1. MoYO₃ (Pnma), bands: r2scan: r2SCAN frontier d-band width W 2.22 eV, largest hopping integral in the frontier d bands 0.292 eV, spread of the on-site energies of the frontier d orbitals 0.23 eV